First-principles data

At the HSE06 ΔSCF level, a Ge atom (bonded to 4 Si at 2.39 to 2.40 Å; 3.9 Å from the defect's centre; 0.7 Å into the Si0.5Ge0.5 from the interface) at a Si vacancy (charge 0; 3.5 Å into the Si0.5Ge0.5 from the interface) in a stack of fully strained Si0.5Ge0.5 on Si(001) (remark: atoms' shifts narrowly missed their lab check; one small model of the interface) shows a Ge 2p binding energy minus its average over interior sites of the Si0.5Ge0.5 without the defect of -0.09 eV.
At the PBEsol ΔSCF on r2SCAN geometries level, the germanium–magnesium complex (GeGa–MgGa) in wurtzite GaN (#186) (charge 0, atom: Ge with 4 N at 1.84 to 1.90 Å, part of the defect) (remark: such values missed their lab check) shows a Ge 2p BE shift referenced to the germanium-on-gallium defect with charge +1 of -0.48 eV.